At the r2SCAN level, Au₃CuSn₄ (No. 12) (+2% biaxial strain parallel to (001)) shows an electronic density of states near the Fermi level (within about 0.2 eV) of 0.325 states/eV per atom, an energy difference ΔE with respect to the unstrained lattice of 5.846 meV/atom and a mean in-plane stress σ_∥ (positive = tensile) of 2.124 GPa.
At the LDA level, TiHfCN (No. 119) shows an electronic density of states near the Fermi level (within about 0.2 eV) of 0.304 states/eV per atom.